Simulation summary

compound; space group; method; remark; formation energy [eV per atom]
Al3B3N5Sb; P3m1; rev-vdW-DF2; -; -0.19
TaZrC; P3m1; r2SCAN+rVV10; doubtful: it includes the strain energy of another functional's geometry; -0.65
CoPd2Si6; P-3m1; PBEsol; -; -0.39
Al2InGaS6; R3; MACE-MPA-0 (machine-learned potential); -; -0.73
HfSiC₂; P6₃mc; RPBE; doubtful: it includes the strain energy of another functional's geometry; -0.06
SnPt₂WS₈; Cm; rVV10; -; -0.45
ordered Si₀.₅Ge₂.₅P₄; Pm; PBE; doubtful: it includes the strain energy of another functional's geometry; 0.21
Zn₂CdSe₃; Cmc2₁; r2SCAN; -; -0.81
LiRhSc2; Fm-3m; PET-OMAD-S (machine-learned potential); -; -0.54
BaB2ZrO6; R-3; r2SCAN; -; -3.21
ZrMoGeSi3; Amm2; PBEsol; -; -0.42
WFe₂Al; Fm-3m; MACE-MPA-0 (machine-learned potential); not the ground state; -0.21
Si₃Ge₂Sn; P3m1; LDA; -; 0.09
TaWMoP₃; P-6m2; PBE; doubtful: it includes the strain energy of another functional's geometry; -0.66
InAl₅Sb₂As₄; Pmm2; PBEsol; -; -0.27
MnFe₂; C2/m; PBEsol; -; -0.01